Computed values

SnSSe, two-dimensional crystal, bilayer, 0° twist, S atop S by PBE+D3(BJ) (remark: doubtful) → IP 5.84 eV
In2SeS, two-dimensional crystal, 180°-twisted bilayer, S-on-In stacking by PBE+D3(BJ) (remark: doubtful) → IP 5.70 eV
Bi2S3, sheet, two layers, turned 180°, S over S by HSE06+D3(BJ) → IP 6.69 eV
molybdenum diselenide, two-dimensional crystal, 180°-twisted bilayer, Se-on-Mo stacking by HSE06@PBE → IP 5.22 eV